compound & space group & method & remark & result \\
\hline
Zr2TiSe4Te2 & C2/m & rev-vdW-DF2 & - & E$_{form}$ -1.11 eV atom⁻¹ \\
Mo2N & R-3m & DFT (PBEsol) & without LO-TO splitting & top zone-centre optical mode 634 cm^-1 \\